Relaxed structures from a DFT study of a recoiling C atom in SiC (F-43m); bonded to 4 Si, 184-atom cell at 0 K, 29° from pointing at a bonded neighbour, on a line that passes 0.9 Å from the Si atom 1.6 Å ahead

They can include metastable forms, forms that only their symmetry keeps from distorting, and reference structures, such as a clean host or a free molecule. Many lattices were held, and may come from another functional. Learned potentials proposed many of the starting structures, and made any amorphous part.

A supercell after a recoil (92 C and 92 Si atoms), relaxed in r2SCAN:
184
Lattice="-10.8899 4.3559 6.5339 2.178 2.178 13.0678 0 13.0678 4.3559" pbc="T T T"
Si -0.049 2.073 2.122
C -1.128 0.998 3.227
C -3.3 3.169 3.214
C -1.135 5.329 3.217
Si -2.214 2.084 4.309
Si -0.034 4.249 4.302
Si -4.35 4.292 4.306
Si -2.187 6.449 4.309
Si 0.003 8.638 4.304
C -0.139 13.08 4.435
C -1.044 12.013 5.337
C -5.415 3.222 5.4
C -1.119 3.167 5.397
C -7.589 5.396 5.393
C -3.266 5.367 5.403
C -5.442 7.544 5.399
C -1.087 7.545 5.403
C -3.261 9.73 5.397
Si -0.03 2.077 6.484
Si -6.583 4.232 6.486
Si -2.195 4.259 6.492
Si -8.769 6.403 6.474
Si -4.38 6.431 6.488
Si -0.019 6.431 6.485
Si -6.565 8.601 6.482
Si -2.195 8.621 6.482
Si -4.381 10.793 6.481
Si -0.019 10.835 6.478
Si -2.203 12.986 6.479
C -9.959 5.278 7.514
C -7.658 11.858 7.548
C -3.279 3.169 7.586
C 1.064 3.159 7.573
C -5.485 5.326 7.58
C -1.103 5.34 7.579
C -7.671 7.5 7.571
C -3.289 7.522 7.572
C -5.475 9.697 7.57
C -1.114 9.722 7.555
C -3.294 11.885 7.563
C -5.464 14.062 7.552
Si -0.025 8.614 8.648
Si -8.883 12.872 8.558
Si -6.468 15.292 8.566
Si -8.787 4.248 8.656
Si -0.015 4.245 8.671
Si -4.381 4.25 8.666
Si -6.572 6.424 8.658
Si -2.199 6.429 8.659
Si -8.747 8.604 8.656
Si -4.383 8.607 8.656
Si -6.566 10.787 8.659
Si -2.21 10.794 8.651
Si -4.386 12.977 8.658
Si -0.039 12.974 8.666
C -7.675 5.343 9.733
C -3.287 5.338 9.749
C -9.835 7.515 9.741
C -5.474 7.516 9.742
C -1.106 7.516 9.74
C -7.653 9.696 9.744
C -3.284 9.69 9.74
C 1.058 9.693 9.741
C -9.88 11.823 9.748
C -5.448 11.856 9.743
C -1.131 11.88 9.742
C -1.082 3.159 9.778
C 1.074 5.311 9.773
C -3.302 14.06 9.751
Si -7.842 14.247 9.931
Si -9.868 16.276 10.051
Si -2.193 4.248 10.84
Si -6.574 4.251 10.828
Si -8.749 6.433 10.833
Si -4.382 6.428 10.83
Si -0.017 6.42 10.832
Si -6.561 8.608 10.831
Si -2.198 8.601 10.826
Si -8.741 10.777 10.84
Si -4.365 10.773 10.832
Si -0.043 10.784 10.817
Si -2.214 12.967 10.835
Si -4.371 15.149 10.851
Si -6.461 12.871 10.96
C -8.819 15.223 11.184
C -9.834 5.348 11.926
C -5.478 5.342 11.915
C -1.095 5.33 11.921
C -7.654 7.521 11.918
C -3.286 7.515 11.914
C 1.064 7.512 11.918
C -9.83 9.691 11.927
C -5.465 9.697 11.916
C -1.117 9.692 11.916
C -3.289 11.871 11.928
C 1.035 11.873 11.895
C -1.127 14.056 11.919
C -7.644 11.824 11.976
C -9.756 14.136 11.956
C -5.416 14.052 11.983
C -7.731 16.164 11.955
C 1.148 3.083 12.064
Si -0.011 4.241 13.027
Si -4.383 4.255 13.006
Si -6.563 6.436 13.003
Si -2.19 6.426 12.998
Si -8.74 8.604 13.015
Si -4.372 8.615 12.996
Si -0.031 8.599 13.001
Si -6.551 10.758 13.039
Si -2.2 10.782 13.01
Si -8.722 12.961 13.035
Si -4.347 12.961 13.048
Si -0.045 12.962 12.996
Si -6.561 15.128 13.034
Si -2.188 15.143 13.034
C -7.654 5.345 14.093
C -3.281 5.349 14.08
C 1.055 5.35 14.108
C -5.466 7.541 14.072
C -1.117 7.518 14.095
C -7.648 9.683 14.112
C -3.287 9.697 14.099
C 1.051 9.684 14.089
C -9.824 11.869 14.111
C -5.458 11.867 14.114
C -1.115 11.87 14.101
C -7.64 14.042 14.125
C 1.042 14.048 14.079
C -3.269 14.054 14.128
C -9.836 16.242 14.129
C -5.474 16.232 14.106
Si -4.359 6.468 15.135
Si -2.2 4.262 15.179
Si -8.733 6.426 15.193
Si -0.038 6.43 15.192
Si -6.551 8.615 15.182
Si -2.201 8.609 15.187
Si 2.118 8.579 15.188
Si -8.733 10.767 15.204
Si -4.368 10.785 15.197
Si -0.049 10.757 15.189
Si -6.551 12.953 15.202
Si -2.187 12.964 15.204
Si -8.741 15.141 15.196
Si -4.378 15.141 15.197
Si 0.015 15.128 15.237
C -5.439 5.4 16.186
C -7.64 7.533 16.265
C -3.283 7.531 16.273
C -5.458 9.697 16.279
C -1.123 9.687 16.285
C 1.018 11.825 16.279
C -7.645 11.861 16.28
C -3.281 11.878 16.288
C -5.465 14.049 16.285
C -1.106 14.054 16.291
C -7.653 16.231 16.281
C -3.291 16.232 16.282
Si -6.441 6.528 17.301
Si -8.718 8.569 17.413
Si -4.342 8.64 17.372
Si -6.556 10.775 17.367
Si -2.179 10.806 17.376
Si -8.741 12.95 17.355
Si -4.377 12.962 17.374
Si 0.011 13.003 17.367
Si -6.562 15.138 17.365
Si -2.203 15.145 17.374
Si -8.747 17.322 17.363
C -7.656 14.035 18.436
C -7.645 9.694 18.46
C -5.469 11.864 18.452
C -3.295 14.057 18.463
C -5.473 16.233 18.452
C -1.118 16.24 18.46
Si -8.742 10.78 19.545
Si -6.567 12.946 19.529
Si -8.778 15.117 19.487
Si -4.392 15.149 19.547
Si -6.566 17.325 19.53
C -7.708 16.197 20.539
C -7.657 11.869 20.632
Si -8.833 17.21 21.649

A supercell after a recoil (92 C and 92 Si atoms), relaxed in r2SCAN:
184
Lattice="-10.8899 4.3559 6.5339 2.178 2.178 13.0678 0 13.0678 4.3559" pbc="T T T"
Si 0.091 1.942 2.255
C -3.282 3.151 3.225
C -1.103 5.322 3.209
Si -2.209 2.059 4.32
Si -4.379 4.245 4.301
Si -0.023 4.248 4.311
Si -2.2 6.411 4.3
Si -0.024 8.603 4.288
C -5.478 3.157 5.39
C -1.112 3.157 5.384
C -3.292 5.332 5.386
C -5.467 7.511 5.377
C -1.111 7.512 5.377
C -3.271 9.711 5.383
C -1.022 11.952 5.363
Si -8.845 6.3 6.331
Si -0.019 2.063 6.456
Si -2.204 4.235 6.472
Si -6.577 4.259 6.469
Si -4.382 6.422 6.47
Si -0.022 6.423 6.468
Si -6.601 8.555 6.466
Si -2.196 8.603 6.469
Si -4.389 10.772 6.475
Si -0.007 10.8 6.468
Si -2.18 12.966 6.476
C -1.114 5.325 7.546
C -7.731 7.411 7.537
C -1.105 9.696 7.548
C -3.292 3.147 7.559
C 1.07 3.147 7.55
C -5.472 5.335 7.555
C -3.289 7.511 7.554
C -5.494 9.661 7.553
C -7.652 11.861 7.57
C -3.287 11.859 7.554
C -5.468 14.045 7.567
C -1.132 14.016 7.621
Si -4.379 4.245 8.639
Si -0.029 4.231 8.63
Si -6.576 6.405 8.644
Si -2.199 6.409 8.633
Si -8.742 8.562 8.648
Si -4.387 8.591 8.643
Si -0.014 8.599 8.637
Si -2.199 10.769 8.647
Si -4.377 12.953 8.649
Si -6.562 10.767 8.65
Si -0.034 12.932 8.693
Si -8.739 12.955 8.651
Si -6.558 15.135 8.65
Si -8.851 4.361 8.782
C -1.12 3.139 9.721
C -3.286 5.327 9.732
C 1.058 5.333 9.698
C -5.475 7.503 9.728
C -1.104 7.49 9.711
C -7.646 9.671 9.73
C -3.293 9.679 9.732
C 1.078 9.667 9.738
C -9.824 11.861 9.739
C -5.466 11.863 9.738
C -7.651 14.055 9.743
C -7.632 5.363 9.785
C -9.807 7.527 9.792
C -1.12 11.84 9.759
C -3.303 14.034 9.754
Si -2.196 4.233 10.824
Si -6.555 4.262 10.835
Si -4.378 6.414 10.821
Si -0.016 6.405 10.81
Si -6.554 8.595 10.826
Si -2.195 8.564 10.791
Si -8.733 10.771 10.824
Si -4.376 10.775 10.828
Si 0.002 10.764 10.822
Si -2.198 12.944 10.829
Si -6.561 12.963 10.822
Si -4.389 15.135 10.832
Si -8.75 15.159 10.821
Si -8.717 6.442 10.864
C 1.044 3.161 11.848
C 1.138 11.868 11.843
C -9.811 5.332 11.914
C -5.458 5.339 11.923
C -1.094 5.32 11.914
C -7.63 7.524 11.938
C -3.282 7.501 11.91
C 1.082 7.472 11.912
C -1.09 9.617 11.865
C -9.82 9.694 11.923
C -5.462 9.685 11.913
C -7.642 11.866 11.908
C -3.281 11.86 11.943
C -1.107 14.04 11.872
C -9.827 14.055 11.906
C -5.496 14.069 11.916
C -7.74 16.318 11.928
Si -2.201 10.656 12.93
Si 0.035 12.973 12.94
Si 0.005 4.223 13.001
Si -4.38 4.254 13.017
Si -6.542 6.427 13.01
Si -2.185 6.407 12.999
Si -8.732 8.604 13.01
Si -4.376 8.591 12.999
Si 0.001 8.557 12.992
Si -6.555 10.776 12.998
Si -8.736 12.961 12.99
Si -4.405 12.968 13.016
Si -2.199 15.109 13.005
Si -6.604 15.183 13.005
C -0.832 11.544 13.811
C 1.161 5.232 14.112
C -7.626 5.333 14.08
C -3.278 5.334 14.097
C -5.453 7.512 14.095
C -1.077 7.473 14.095
C 1.123 9.624 14.075
C -7.64 9.693 14.088
C -3.279 9.679 14.099
C -9.822 11.872 14.078
C -5.471 11.867 14.092
C 1.109 14.041 14.071
C -7.651 14.052 14.082
C -3.406 14.133 14.105
C -9.838 16.2 14.145
C -5.501 16.265 14.084
C -1.302 12.738 14.286
Si -0.04 15.104 15.148
Si -2.196 4.258 15.205
Si -8.714 6.419 15.165
Si -4.366 6.42 15.175
Si 0.022 6.371 15.194
Si -6.547 8.605 15.173
Si -2.18 8.579 15.179
Si 0.052 10.661 15.183
Si -8.735 10.782 15.163
Si -4.378 10.787 15.178
Si -6.562 12.962 15.175
Si -8.725 15.122 15.195
Si -4.45 15.197 15.195
Si -2.467 13.217 15.451
C -5.452 5.32 16.245
C 1.054 11.867 16.248
C -7.634 7.515 16.25
C -3.275 7.506 16.262
C -5.457 9.694 16.259
C -1.114 9.687 16.275
C -7.645 11.866 16.253
C -3.356 11.874 16.341
C -5.484 14.05 16.282
C -7.618 16.22 16.253
C -3.301 16.237 16.285
C -1.118 14.139 16.385
Si -6.538 6.404 17.312
Si -8.752 8.605 17.309
Si -4.363 8.604 17.337
Si -6.561 10.778 17.341
Si -8.696 17.309 17.328
Si -2.194 10.797 17.368
Si -8.726 12.935 17.36
Si -4.436 12.96 17.417
Si 0.006 12.996 17.366
Si -6.564 15.132 17.366
Si -2.214 15.196 17.433
C -5.444 7.493 18.39
C -7.665 9.693 18.389
C -7.64 14.025 18.446
C -5.466 16.218 18.449
C -5.503 11.851 18.473
C -3.307 14.052 18.471
C -1.099 16.255 18.486
Si -8.624 6.528 19.39
Si -8.715 10.736 19.538
Si -8.723 15.125 19.512
Si -6.554 17.304 19.527
Si -6.572 12.944 19.555
Si -4.391 15.138 19.556
C -7.637 11.832 20.633
C -7.639 16.205 20.61
Si -8.706 12.918 21.717
Si -8.727 17.297 21.679
C -7.626 18.376 22.743

A supercell after a recoil (92 C and 92 Si atoms), relaxed in r2SCAN:
184
Lattice="-10.8899 4.3559 6.5339 2.178 2.178 13.0678 0 13.0678 4.3559" pbc="T T T"
Si -0.161 1.936 1.993
C -3.301 3.148 3.2
C -1.12 5.317 3.191
Si -0.036 4.192 4.246
Si -2.224 2.06 4.3
Si -4.38 4.231 4.288
Si -2.214 6.388 4.301
Si -0.025 8.479 4.358
C -5.449 3.134 5.375
C -1.119 3.141 5.374
C -7.55 5.344 5.365
C -3.297 5.312 5.391
C -1.135 7.45 5.434
C -5.461 7.511 5.394
C -1.18 11.848 5.445
C -3.367 9.694 5.456
Si -0.022 2.059 6.458
Si -6.511 4.224 6.459
Si -2.203 4.225 6.476
Si -4.374 6.417 6.478
Si -0.032 6.374 6.486
Si -6.549 8.599 6.482
Si -2.222 8.603 6.484
Si -4.429 10.772 6.514
Si -0.037 10.792 6.462
Si -2.256 12.939 6.506
Si -8.595 6.294 6.59
C 1.065 3.178 7.523
C -3.291 3.135 7.561
C -5.454 5.324 7.567
C -1.116 5.305 7.576
C -7.6 7.519 7.585
C -3.294 7.506 7.573
C -5.497 9.688 7.594
C -1.108 9.69 7.56
C -7.665 11.865 7.565
C -3.33 11.856 7.587
C -5.482 14.04 7.56
C -1.171 14.028 7.584
Si -8.6 4.354 8.527
Si -8.745 8.566 8.635
Si -0.024 8.595 8.639
Si -2.205 10.776 8.647
Si -8.738 12.971 8.649
Si -0.022 12.964 8.618
Si -6.559 15.134 8.646
Si -4.372 4.23 8.65
Si -0.023 4.223 8.658
Si -6.517 6.431 8.667
Si -2.203 6.413 8.651
Si -4.38 8.604 8.656
Si -6.585 10.77 8.661
Si -4.403 12.95 8.662
C -9.849 7.413 9.646
C -1.117 3.132 9.736
C -3.291 5.324 9.734
C 1.073 5.315 9.748
C -5.448 7.518 9.75
C -1.108 7.505 9.733
C -7.671 9.668 9.74
C -3.288 9.69 9.739
C 1.075 9.701 9.707
C -9.828 11.862 9.724
C -5.49 11.862 9.748
C -1.099 11.864 9.721
C -3.302 14.033 9.744
C -7.657 14.056 9.737
C -7.593 5.345 9.753
Si -6.536 4.236 10.827
Si -2.207 4.229 10.814
Si -8.738 6.403 10.796
Si -4.368 6.421 10.825
Si -0.024 6.41 10.821
Si -6.561 8.597 10.82
Si -2.197 8.597 10.821
Si -8.741 10.762 10.817
Si -4.383 10.775 10.824
Si -0.015 10.776 10.809
Si -2.195 12.947 10.816
Si -6.571 12.954 10.83
Si -4.379 15.115 10.831
Si -8.729 15.156 10.83
C 1.009 3.15 11.897
C -9.823 5.328 11.899
C -5.453 5.332 11.909
C -1.137 5.333 11.898
C -7.655 7.506 11.893
C -3.289 7.514 11.912
C 1.077 7.495 11.905
C -9.838 9.664 11.881
C -5.475 9.688 11.909
C -1.1 9.684 11.905
C -7.661 11.861 11.911
C -3.282 11.856 11.912
C 1.075 11.866 11.902
C -9.851 14.043 11.89
C -5.465 14.025 11.917
C -1.107 14.033 11.911
C -7.592 16.193 11.902
Si -4.366 4.243 12.988
Si -0.074 4.242 12.985
Si -6.55 6.426 12.978
Si -2.208 6.422 12.994
Si -8.736 8.604 12.974
Si -4.381 8.603 12.994
Si -0.016 8.585 12.986
Si -6.564 10.776 12.998
Si -2.192 10.77 12.999
Si -8.748 12.949 12.996
Si -4.377 12.941 13.001
Si -0.004 12.949 12.991
Si -6.54 15.111 13.01
Si -2.202 15.116 13.003
C 1.081 14.126 13.992
C -9.802 16.303 13.998
C -7.632 5.342 14.066
C -3.292 5.332 14.088
C 1.005 5.338 14.066
C -5.468 7.513 14.081
C -1.12 7.513 14.08
C -7.65 9.686 14.082
C -3.293 9.687 14.089
C 1.073 9.682 14.083
C -9.828 11.847 14.088
C -5.472 11.857 14.091
C -1.09 11.853 14.107
C -7.653 14.031 14.087
C -3.291 14.024 14.088
C -5.459 16.206 14.095
Si -8.717 6.476 15.114
Si -8.729 15.166 15.136
Si -2.215 4.238 15.181
Si -4.38 6.422 15.172
Si -0.047 6.418 15.175
Si -6.551 8.607 15.172
Si -2.227 8.571 15.172
Si 2.151 8.584 15.174
Si -0.098 10.653 15.175
Si -8.737 10.761 15.187
Si -4.383 10.773 15.184
Si -6.562 12.934 15.19
Si -2.215 12.938 15.191
Si -4.375 15.117 15.18
Si -0.036 15.096 15.187
C 1.252 12.742 16.108
C -5.464 5.342 16.268
C -7.632 7.522 16.264
C -3.291 7.494 16.263
C -1.166 9.624 16.286
C -5.462 9.68 16.275
C -7.645 11.833 16.295
C -3.298 11.851 16.276
C -5.471 14.03 16.27
C -1.171 14.033 16.277
C -7.641 16.222 16.257
C -3.295 16.218 16.262
C 0.778 11.537 16.541
Si -8.729 17.313 17.342
Si -6.488 6.499 17.369
Si -8.735 8.571 17.383
Si -4.342 8.613 17.352
Si -6.553 10.724 17.404
Si -2.208 10.778 17.383
Si -4.388 12.94 17.366
Si -8.732 12.955 17.353
Si -0.107 12.966 17.412
Si -6.557 15.128 17.351
Si -2.236 15.122 17.363
Si 2.005 15.222 17.47
C -5.45 16.221 18.423
C -7.63 9.581 18.54
C -5.475 11.849 18.461
C -7.647 14.048 18.453
C -3.316 14.035 18.462
C -1.138 16.21 18.45
Si -8.737 10.741 19.546
Si -6.566 12.945 19.541
Si -4.393 15.128 19.539
Si -8.733 15.152 19.537
Si -6.511 17.324 19.487
C -7.653 11.846 20.624
C -7.589 16.256 20.585
Si -8.462 17.617 21.51
C -7.552 18.586 22.893
